r²SCAN gives monoclinic NiCu4Zn (C2, no. 5) an E_f of -0.1 eV atom⁻¹.

r²SCAN gives CsPt2Cd3 (Cmcm) a mean atomic volume of 26 Å^3/atom.

r²SCAN predicts that hexagonal SrNi4B (P6/mmm, no. 191) has an E_f of -0.2 eV atom⁻¹.

r²SCAN gives tetragonal Sc2AgZn (P4/mmm, no. 123) a shear modulus G of 43 GPa and a modulus of elasticity in tension of 111 GPa.

GGA-PBEsol predicts that tetragonal Al5GeP4 (I-4, no. 82) has a mass density of 2.61 g cm⁻³, a decomposition energy ΔE_d (compound minus competing phases) of 119 meV atom⁻¹ and a Fermi-level density of states of 0.51 per eV per atom.

r²SCANh gives tetragonal MgBeSn2P4 (I-4, no. 82) a total magnetic moment per atom of 0.0 μB per atom.

r²SCAN predicts that trigonal Ca6Ag2SbTe9 (P-31m, no. 162) has a shear modulus G of 6 GPa and a modulus of elasticity in tension of 17 GPa.

r²SCAN gives the (0 1 1) surface plane of triclinic FeGeSi30 (P1, no. 1) (non-spin-polarized) a surface energy σ of 1.5 J/m2.

r²SCAN predicts that KTl3Bi2O2(BO3)2 (P1) has an E_f of -1.6 eV atom⁻¹.

optB86b-vdW predicts that cubic Mo3SeF24 (Fm-3m, no. 225) has a total magnetic moment per atom of 0.0 μB per atom.

r²SCAN predicts that trigonal Hf2Zr5InC6Bi (P3m1, no. 156) has an E_f of -0.9 eV atom⁻¹.

GGA-PBEsol predicts that orthorhombic Y2Pd (Pnma, no. 62) has an E_f of -0.6 eV atom⁻¹.